First-principles data

When the third intermediate in the aqueous cleavage of the Si-Si bond of SiF-Si at a corner of a ten-atom cage cut from silicon and capped with H, as on a (111) face (a cluster model of silicon) by F⁻ (3 further explicit waters, etchant at 1 mol/L, associative path; at this point: with the bond broken and a new group on the center) is calculated with B3LYP-D4/C-PCM, the Si-Si distance (bond to the leaving group) is 4.301 Å, the Si-O distance (new bond) is 1.977 Å and the angle between the new bond and the bond to the leaving group is 45 degrees. We ran B3LYP-D4/C-PCM on the second transition state in the aqueous cleavage of the Si-Si bond of Si(SiH3)2(OH)-SiH3 (a cluster model of silicon) by water (helped by HF) (3 further explicit waters, etchant at 1 mol/L, associative path; at this point: Si-Si breaks and 2 H transfers) and found that its Si-Si distance (bond to the leaving group) is 3.568 Å and its magnitude of the imaginary frequency is 42 cm-1.